Calculated properties

compound	case	functional	remark	log10 of the uptake rate on TiN(100) over that on SiO2 (150 °C)	log10 of the uptake rate on TiN(100) over that on SiO2 (250 °C)	log10 of the uptake rate on TiN(100) over that on SiO2 (350 °C)
TiN(100) (bare) versus OH-terminated a-SiO2 at 4.1 per nm²	initial uptake of HfCl4 after the inhibitor aniline (100 Pa; a layer with a one-molecule gap in each cell wherever it stays), precursor at 10 Pa	transition-state theory on rev-vdW-DF2//r2SCAN+rVV10 (no better than guessing on published processes)	this method missed its lab check on sticking probabilities; first steps on ideal surfaces, not a film's selectivity; one patch of a glass that a learned potential made; the slab has a lower form; this approach missed its lab check on selectivity; uptake on TiN(100) is rough	-4.9	-4.2	-3.4